| Crystal | Case | Method | Remark | Distance from the impinging particle to its closest neighbor after 453.1 fs of simulation time [Å] |
|---|---|---|---|---|
| F-modified Si(100) (13.5 F nm⁻² added to the bare p(2×2) buckled-dimer reconstruction) | one impact of a neutral 50 eV Ar atom, angle of incidence 30° (normal = 0°), 1.53 Å from F 1.0 Å above the top and 1.74 Å from F 0.9 Å above the top, 0 K, depth below the topmost host atom, negative for positions above it | r2SCAN molecular dynamics | one trajectory, not a mean | 3.61 |